Simulation summary

At the RPBE//rev-vdW-DF2 level, the elementary step SiH2Cl2* → SiHCl2* + H* on the Ni/Si-terminated NiSi(111) surface precovered by 1.9 Me-amd nm⁻² (1.54 nm² cell, Me-amd: N,N'-dimethylacetamidinate) (remark: the layer rearranges into a higher form than its reference, and a lower one may exist; the barrier may be too high, as the path starts above the reactants' lowest state; the search may have missed a lower arrangement of the layer; the saddle is mainly another motion than the bond's breaking) shows a reverse activation barrier from the separately adsorbed products of 1.46 eV.
At the DD-r²SCAN level, the (S_N + Li_Ga) complex in wurtzite gallium mononitride (total magnetization (μB): 2 for q = +1, 1 for q = 0) (remark: from an extrapolated curve; such values missed their lab check) shows a relaxation energy (charge +1, from the geometry of charge 0) of 0.63 eV and a Huang Rhys factor (charge +1, from the geometry of charge 0) of 16.
According to LAK with a full core hole on r²SCAN geometries, an O atom (of a hydroxyl; neighbours Ga at 2.00 Å (which has 5 O), In at 2.19 Å (5 O), In at 2.40 Å (6 O); H at 0.986 Å; 0.99 Å from the defect) at interstitial H (charge +1; as a hydroxyl; nearest metals Ga at 2.5 Å, In at 2.6 Å, Ga at 2.6 Å, In at 2.7 Å and In at 2.9 Å) in In-Ga-O in the amorphous phase (In:Ga at. ratio 1:2) (remark: such values missed their lab check; a learned potential made the glass) has a shift of the onset of the O K-edge absorption (relative to the same atom without the defect) of 2.01 eV and a shift of the centroid of the O K-edge absorption (relative to the same atom without the defect) of 0.82 eV.
According to CCSD(T)//ωB97X-D3(BJ), the gas-phase ion-pair formation e⁻ + Ta(NtBu)(NH2) → Ta(NtBu)⁺ + NH2⁻ + e⁻ (remark: not checked against measurements; spin-contaminated; a ground state's spin is unsure) has a thermochemical threshold energy at 0 K of 10.34 eV.
According to PBEsol on HSE06 geometries, the (Ga_Zr + F_O) complex in m-zirconium(IV) oxide (charge +1, spin 1/2, on the O site with 3 Zr at a mean 2.09 Å, about C1 symmetry, nucleus: Zr with 7 O at 2.04 to 2.33 Å, 2.33 Å from the atom with the most spin) (remark: a lower, rearranged state exists; the isotropic part lacks core polarization) has an axial ⁹¹Zr hyperfine coupling b (A∥ = a + 2b) of 0.18 MHz.
At the rev-vdW-DF2 level, the band of the O-H stretch of hydrogen-bonded OH bonded to three Al (the 2nd highest in wavenumber of 3 such; one mode per cell) at the reacting site after the step O-H* + SiMe3(NMe2) → O-SiMe3* + HNMe2 on hydroxylated α-Al2O3(1-102) slab bearing 4.1 terminal and 4.1 bridged OH per square nanometer of surface (1.2 nm² supercell) (remark: such values missed their lab check in r2SCAN+rVV10; the product may have lower forms) shows a harmonic wavenumber of 2720 cm-1.
At the ωB97X-D3(BJ) level, the reactant complex of the gas-phase abstraction Al(CH3CH(CH3)O)(CH3)2 + O → Al(CH3CH(CH2)O)(CH3)2 + OH (spin triplet) shows a C-H distance (bond that the reaction breaks) of 1.10 Å, a C-H Mayer bond order (bond that the reaction breaks) of 0.95, a O-H distance (bond that the reaction forms) of 2.68 Å and a O-H Mayer bond order (bond that the reaction forms) of 0.00.
At the PBEsol ΔSCF on HSE06 geometries level, a Si atom (bonded to 4 O at 1.60 to 1.64 Å; 3.1 Å from the defect's centre; 4.9 Å into the amorphous SiO2 from the interface) at an O vacancy (charge +2; 3.1 Å into the amorphous SiO2 from the interface) in a stack of amorphous Al2O3 on an amorphous SiO2 substrate (remark: atoms' shifts narrowly missed their lab check; one small model of the interface; atoms move off their sites; the frozen core made Si's shifts 12% too large in test molecules) shows a final-state (screening) part of the Si 2p shift (relative to the mean line inside the amorphous SiO2 without the defect) of -0.08 eV.
According to HSE06 + one-dimensional multiphonon theory, Ir_Ge in rutile germanium(IV) oxide in P4_2/mnm (total magnetization (μB): 1 for q = 0, 0 for q = -1) (remark: other routes probably dominate; such values missed their lab check badly, and real capture can be far faster) has a direct multiphonon capture cross-section at 300 K (electron capture at charge 0) of 1.9e-23 cm², a direct multiphonon capture cross-section at 150 K (electron capture at charge 0) of 2.6e-23 cm², a direct multiphonon capture cross-section at 450 K (electron capture at charge 0) of 1.5e-23 cm², a direct multiphonon capture coefficient at 300 K (electron capture at charge 0) of 4.2e-16 cm³/s, an activation energy of the capture cross-section near 300 K (electron capture at charge 0) of -0.01 eV and a direct multiphonon capture cross-section at 300 K (hole capture at charge -1) of 4.1e-22 cm².
At the LC-ωPBE-D3(BJ)/SMD//B3LYP-D4 level, the aqueous-phase hydrolysis of the In-O linkage by H3O⁺ in the InCl2(H2O)-OIn(OH)2(H2O) cluster representing In2O3 (3 additional explicit water molecules, 1 M etchant, hydrolysis) (remark: this method missed its lab check; the metal has fewer neighbors than in many solids, so may react far more easily than its film; the metal may hold too few waters; ωB97M-V's barriers on metals are below measured ones; forms with a further bridge, which can be much lower, were left out) shows a Gibbs energy barrier at 25 °C (largest rise from the reactants or any minimum reached first) of 37.0 kJ/mol and a log10 of the Eyring rate per bond in s⁻¹ (25 °C, 1 mol/L of etchant) of 6.3.
At the HSE06 level, diffusion of interstitial Ag in c-boron nitride (path: the lowest for long-range travel, charge +1) (remark: not checked against measurements) shows a migration barrier of 1.73 eV, a migration volume (positive if pressure raises the barrier) of 2.3 Å³, a slope of the migration barrier with tensile biaxial strain in the (001) plane (minimum over orientations) of -120 meV/%, a slope of the migration barrier with tensile biaxial strain in the (001) plane (maximum over orientations) of -59 meV/%, a slope of the migration barrier with tensile strain under uniaxial stress along [110] (minimum over orientations) of -327 meV/% and a slope of the migration barrier with tensile strain under uniaxial stress along [110] (maximum over orientations) of 268 meV/%.
At the CCSD(T)//ωB97X-D3(BJ) level, the gas-phase dissociative ionization e⁻ + Bi(NMe2)2 → Bi(NMe2) + NMe2⁺ (rearranged) + 2 e⁻ (remark: not checked against measurements; a ground state's spin is unsure) shows a thermochemical threshold energy at 0 K of 7.18 eV.
According to optB88-vdW//rev-vdW-DF2, the splitting of adsorbed MoO2Br2 into adsorbed MoOBr2 and one O adatom on the Si-terminated (112) face of tetragonal MoSi2 precovered with oxygen at an areal density of 12.1 atoms/nm² (1.24 nm² surface supercell) (remark: the same calculation in rev-vdW-DF2 missed its lab check on clean surfaces' barriers; the surface itself rearranges; the layer rearranges into a higher form than its reference, and a lower one may exist; it may split as it lands; the layer has a lower arrangement that the search missed; may include a further rebuilding of the surface; only an estimate, as no saddle converged) has an activation barrier from the adsorbed reactant of 0.77 eV.
According to r2SCAN, an O atom (bonded to 4 In; 3.45 Å from the defect) at an O vacancy with one H 2.4 Å away (charge -1; as H on metal; the missing O was bonded to 2 In, 1 Ga and 1 Zn; the metals nearest to the vacant site are In at 1.5 Å, In at 1.8 Å, Zn at 2.6 Å, Ga at 2.9 Å and Zn at 3.7 Å) in amorphous indium gallium zinc oxide with an atomic ratio of In:Ga:Zn = 5:1:3 (remark: such values missed their lab check; a learned potential made the glass; it may ionize in a larger cell; metals trap two of the electrons, and in HSE06 such forms are almost never as stable as charge +1) has a quadrupole coupling C_Q of ¹⁷O of -1.13 MHz and a field-gradient asymmetry η of 0.11.
According to RPBE//rev-vdW-DF2, the reaction Al(CH3)3I* → Al(CH3)2I* + CH3* on Al/Cu-terminated η2-CuAl(001) (axes b < c < a) (remark: this method puts whole depositions too far uphill) has a reaction energy (each species adsorbed separately) of -0.60 eV.
At the transition-state theory on RPBE with r²SCAN+rVV10's prefactor level, Mg/Mg(0001), single adatom at an A-type step (remark: the same calculation in r2SCAN+rVV10 missed its lab check on barriers) shows a rate per path of hopping along the step's foot (25 °C) of 7.1e+08 s⁻¹, a rate per path of hopping along the step's foot (100 °C) of 4e+09 s⁻¹, a rate per path of hopping along the step's foot (250 °C) of 2.8e+10 s⁻¹ and a rate per path of hopping along the step's foot (400 °C) of 8.3e+10 s⁻¹.
According to optB88-vdW//rev-vdW-DF2, the reaction Al(iPr-amd)(C2H5)2* → Al(C2H5)2* + iPr-amd* on Al-terminated NiAl(100) (iPr-amd: N,N'-diisopropylacetamidinate) (remark: the same calculation in rev-vdW-DF2 missed its lab check; a bond is so stretched that an adsorbate may be little more than its pieces) has an activation barrier from the adsorbed reactant of 0.47 eV.
According to transition-state theory on rev-vdW-DF2//r²SCAN+rVV10, the reaction SiH2(g) + H* → SiH3* (insertion in a surface bond) at a surface N atom on H-passivated InN(000-1) (fractional H surface coverage 0.75, slab supercell with 1.30 nm² surface area per side) (remark: not checked against measurements; a higher saddle may lie on the way; a lower path may exist) has a log10 of the rate constant of crossing the barrier in s⁻¹ (from the adsorbed state, 400 °C) of -11.4, a log10 of the rate constant of crossing the barrier in s⁻¹ (from the adsorbed state, 550 °C) of -6.8 and a log10 of the rate constant of crossing the barrier in s⁻¹ (from the adsorbed state, 700 °C) of -3.7.
At the r²SCAN+rVV10 level, single Cl atom on free-standing 1L h-BN with a four-atom vacancy of one B plus its three first neighbours (remark: not checked against measurements; roughly relaxed, and needn't be a minimum or a saddle) shows an energy relative to the free atom (held at the neck of the widest channel) of 0.96 eV.
According to LAK on r²SCAN geometries, an In atom (bonded to 5 O; to 6 O without the defect; 2.82 Å from the defect) at interstitial H (charge -1; as a hydroxyl; nearest metals In at 2.4 Å, In at 2.6 Å, In at 2.8 Å, In at 2.8 Å and In at 3.5 Å) in amorphous In-Ga oxide (In:Ga = 3:1) (remark: such values missed their lab check, which had only other elements; a learned potential made the glass; it may ionize in a larger cell; metals trap two of the electrons, and in HSE06 such forms are almost never as stable as charge +1; includes a lasting rearrangement of the glass) has a quadrupole coupling C_Q of ¹¹⁵In of 170 MHz.
At the PBEsol ΔSCF on HSE06 geometries level, an N atom (bonded to 1 O at 1.48 Å and 3 Ga at 1.95 to 1.99 Å; 0.0 Å from the defect's centre; 0.9 Å into the GaN from the interface at the N face (000-1) of GaN) at an N dangling bond (backed by three Ga) (charge +1; 0.9 Å into the GaN from the interface at the N face (000-1) of GaN) in a stack of HfO2/GaN(0001) interface (remark: atoms' shifts narrowly missed their lab check; one small model of the interface; the defect has rebonded away from its first site) shows a core-level N 1s binding-energy shift (relative to the same atom without the defect) of 1.38 eV, an initial-state part of the N 1s shift (relative to the same atom without the defect) of 1.75 eV and a final-state (screening) part of the N 1s shift (relative to the same atom without the defect) of -0.37 eV.
According to r2SCAN, B on Si's site next to La on Hf's site in HfSiO4 in I41/amd (charge 0) (remark: such values missed their lab check) has an initial-state O 1s binding-energy shift from the perfect crystal (one atom 1.1 Å from the defect's centre) of 2.86 eV, an initial-state O 1s binding-energy shift from the perfect crystal (mean over 2 atoms 2.4 Å from the defect's centre) of -0.28 eV, an initial-state O 1s binding-energy shift from the perfect crystal (one atom 2.5 Å from the defect's centre, the lower in value of 2 sorts there) of -0.06 eV, an initial-state O 1s binding-energy shift from the perfect crystal (one atom 2.5 Å from the defect's centre, the higher in value of 2 sorts there) of 2.86 eV, an initial-state O 1s binding-energy shift from the perfect crystal (one atom 2.6 Å from the defect's centre) of -0.03 eV and an initial-state Si 2p binding-energy shift from the perfect crystal (one atom 2.7 Å from the defect's centre) of -0.23 eV.
According to RPBE on r²SCAN geometries, Zn_Si in trimolybdenum silicide (Mo3Si) in Pm-3n (remark: not checked against measurements) has a solution energy (against bulk Zn and bulk Si) of 1.15 eV.
According to LAK on r²SCAN geometries, an In atom (bonded to 4 O; 2.94 Å from the defect) at interstitial H (charge +1; as a hydroxyl; nearest metals In at 2.4 Å, In at 2.7 Å, In at 2.8 Å, In at 2.9 Å and In at 3.7 Å) in In2O3 with an amorphous structure (remark: such values missed their lab check, which had only other elements; a learned potential made the glass) has a quadrupole coupling C_Q of ¹¹⁵In of 219 MHz.
According to B3LYP-D4/C-PCM with no outer waters, the uncharged aqueous species [Te(C2HO4)(OH)3] (seesaw, singlet, ligand bound by 1 carboxyl O, protonated at carboxyl O; ligand, in any protonation state: oxalate) has a highest harmonic wavenumber of 3715 cm-1.
According to HSE06 on r²SCAN geometries, SiGe (space group F-43m) doped with O to 1.5×10²¹ cm⁻³ (6.25% substitution of Ge) (ordered alloy, periodic array of neutral dopants, at the undoped r2SCAN lattice, site symmetry mm2, no spin-orbit coupling) (remark: not checked against measurements; the host is distorted throughout the cell; one dopant per cell can't show mixed charge states) has a number of free carriers per dopant in the host's bands of 0.00.
According to r²SCAN+rVV10//rev-vdW-DF2, the reaction Mo(CH2CHCH2)Cp(CO)2* → MoCp(CO)2* + CH2CHCH2* on Mo(321) precovered with 10.8 NH per nm² (1.67 nm² surface supercell) (remark: the same calculation in rev-vdW-DF2 missed its lab check on clean surfaces' barriers; the clean surface was searched harder than the layer; only an estimate, as no saddle converged; it binds differently on the clean surface; the clean surface's value is doubtful) has an energy of the transition state less that on the clean surface, both relative to the gas of 6.14 eV.
According to PBEsol on HSE06 geometries, the (V_O + Ca_Ga) complex in beta-gallium sesquioxide (charge +3, spin 1, on the Ga site with 4 O at a mean 1.84 Å and the O site with 3 Ga at a mean 1.91 Å, about C1 symmetry, nucleus: O with 2 Ga at 1.91 to 2.07 Å and 1 Ca at 2.37 Å, with the most spin, mean of 2 alike) has an isotropic ¹⁷O hyperfine coupling a of -14.6 MHz, an axial ¹⁷O hyperfine coupling b (A∥ = a + 2b) of -46.4 MHz, a quadrupole coupling eQVzz/h of ¹⁷O of -7.55 MHz and a net spin on the atom (in its Voronoi cell) of 0.619 electrons.
At the PBEsol level, the band of the bend of OH bonded to Ga and In (the higher in wavenumber of 2 such; one mode per cell) at the reacting site after the step O-H* + TiCl4 → O-TiCl3* + HCl on amorphous InGaZnO4 with 6.9 OH per nm² (1.2 nm² cell) (remark: not checked against measurements; one small patch, and a learned potential made the glass; the product may have lower forms) shows an infrared intensity (per cell, field normal to the surface) of 0.1 km/mol.
According to RPBE//r²SCAN+rVV10, the reaction Al* + 3 F* + 2 Ga(NMe2)3(g) → Al vacancy + AlF(NMe2)2(g) + 2 GaF(NMe2)2(g) at a top Al atom (originally bonded to 5 F) on (11-20) face of alpha-AlF3 (surface unit cell of 1.39 nm²) (remark: r2SCAN+rVV10 missed its lab check on which materials etch) has an overall reaction energy per atom removed of 2.52 eV.
According to CCSD(T)//ωB97X-D3(BJ), the gas-phase dissociative electron attachment e⁻ + AlMe2(acac) → AlMe(acac) + CH3⁻ (acac: acetylacetonato) (remark: not checked against measurements) has a thermochemical threshold energy at 0 K of 3.70 eV.
At the RPBE//rev-vdW-DF2 level, COOH/Ir(211) (methylcyclopentadienyl precoverage 1.6 nm⁻²) (1.82 nm² surface supercell) (remark: the same calculation in rev-vdW-DF2 missed its lab check on clean surfaces; the clean surface's cell may differ in width) shows a change in adsorption energy from the clean surface (positive if weaker) of 0.08 eV.